DFT results

α-quartz silicon dioxide in P3₂21, no. 154, Zr-vacancy pair (Zr(Si)–V(O)), charge -1, spin 1/2, about C1 symmetry, nucleus: O with 2 Si at 1.59 to 1.68 Å, 3.81 Å from the atom with the most spin
functional: HSE06 hybrid DFT
local p-channel spin population (PAW-sphere projection): 0.006 electrons